Calculated properties

SiH2OCH3(ads) → SiHOCH3(ads) + H(ads) on Si-terminated NbSi2(10-12)
functional: r2SCAN+rVV10//rev-vdW-DF2
remark: not checked against measurements; the surface itself rearranges
reaction energy for separately adsorbed reactants and products: -0.27 eV